Simulation summary

Compound	Symmetry	Theory	Result
Mg₃Ru₂IrSn₃ intermetallic	P-62m, no. 189	r2SCAN	Vzz at the Ir nucleus 17.9 ×10²¹ V/m²; (Vxx − Vyy)/Vzz at the Ir site 0.00; absolute value of the nuclear quadrupole coupling constant of iridium 353 MHz; highest Ir NQR frequency 176 MHz
LiEu₄C₃N₆I₃	P6₃/mmc, no. 194	r2SCAN+U	magnetic ordering temperature in the mean-field approximation 10 K; Curie-Weiss temperature θCW 10 K; width of the magnon spectrum 1.2 meV
ScHfAu	C2/m	r2SCAN	Vzz at the Hf nucleus 15.3 ×10²¹ V/m²
MnAu5Bi	P4/mmm	r2SCAN + SOC	Mn orbital magnetic moment (spin quantization axis along c) -0.005 μ_B; orbital magnetic moment of manganese with spins along the b axis -0.015 μ_B